Formula	Symmetry	Method	Result
NbWO5	Pmc21	PBE	density 4.726 g cm⁻³; average nearest-neighbor distance 1.852 Å; lattice constant a 3.623 Å; unit-cell parameter b 5.752 Å; lattice parameter c 12.03 Å; ⟨dNN⟩ (Nb site, 5-fold coordination) 1.956 Å
TlAlF₄	P4/mmm	PBEsol	frequency of the lowest Γ-point optical mode (negative values denote imaginary frequencies) 10.14 cm^-1; ⟨ε∞⟩ 2.828